Simulation summary

Sc2RuAl [Fm-3m, cubic] by Meep, on r²SCAN → wire-grid extinction ratio at 365 nm 39.6 dB, wire-grid transmittance at 365 nm 63 %
Os2TiSi [Fm-3m, cubic] by Meep, on r²SCAN → wire-grid extinction ratio at 365 nm 50.5 dB, wire-grid transmittance at 365 nm 54 %
niobium diphosphide [Cmc21, orthorhombic] by Meep, on r²SCAN → wire-grid extinction ratio at 365 nm 43.5 dB, wire-grid transmittance at 365 nm 61 %
CaLaAl4Si4 [P-3m1, trigonal], gap: HSE06, wavelength: 365, period: 100, width: 30, height: 150 by an index that was given by hand (remark: with an index that was given by hand) → wire-grid extinction ratio at 365 nm 52.3 dB, wire-grid transmittance at 365 nm 59 %, film's refractive index n at 365 nm 3.91, film's extinction coefficient k at 365 nm 2.30
NiSiTe [Pbca, orthorhombic] by Meep, on r²SCAN → wire-grid extinction ratio at 365 nm 35.4 dB, wire-grid transmittance at 365 nm 67 %
molybdenum tetraboride [Immm, orthorhombic] by Meep, on r²SCAN → wire-grid extinction ratio at 365 nm 43.6 dB, wire-grid transmittance at 365 nm 61 %
BiSc2O2 [I4/mmm] by Meep, on r²SCAN → wire-grid extinction ratio at 365 nm 23.4 dB, wire-grid transmittance at 365 nm 67 %
Ir2TiAl [I4/mmm, tetragonal] by Meep, on r²SCAN → wire-grid extinction ratio at 365 nm 43.7 dB, wire-grid transmittance at 365 nm 62 %